When LaZn₂Ge₂ [No. 129] is calculated with r2SCAN meta-GGA, the mean Bader atomic volume of lanthanum is 22.9 Å3, the mean Bader atomic volume of zinc is 15.7 Å3 and the mean Bader atomic volume of germanium is 22.6 Å3.
We ran r²SCAN+U on Ba2Cu2AlF11 [P32] and found that its aluminum electric field gradient (V_zz) is 0.43 ×10²¹ V/m², its asymmetry parameter η of the Al EFG tensor is 0.86, its magnitude of e²qQ/h at the Al site is 1.51 MHz and its position of the highest-frequency peak in the aluminum NQR spectrum is 0.409 MHz.
We ran r2SCAN meta-GGA on melilite-type Pb₂ZnSi₂O₇ and found that its energy separation between the two highest valence bands is 0.12 eV.
We ran r2SCAN meta-GGA on Mg₂Ti₄CN [No. 164] and found that its DOS at E_F is 0.59 per eV per atom.
We ran r2SCAN meta-GGA on ordered ScHf₁.₅Zr₀.₅N₃ [No. 12] and found that its cell volume per atom is 11.6 A^3/atom.
When Zr₂Pt₂In [No. 136] is calculated with r2SCAN meta-GGA, the mean Bader atomic volume of zirconium is 13.7 Å3, the mean Bader atomic volume of platinum is 23.9 Å3 and the mean Bader atomic volume of indium is 22.0 Å3.
We ran r2SCAN meta-GGA on SrSnSi [No. 12] and found that its elastic stiffness constant C11 is 82.5 GPa, its elastic stiffness constant C12 is 16.9 GPa, its elastic stiffness constant C13 is 26.5 GPa, its elastic stiffness constant C22 is 99.7 GPa, its elastic stiffness constant C23 is 25.9 GPa and its elastic stiffness constant C33 is 87.3 GPa.
When C₃H₈N₂O₆Zn [No. 19] is calculated with r²SCAN+rVV10, the formation enthalpy is -0.80 eV atom⁻¹.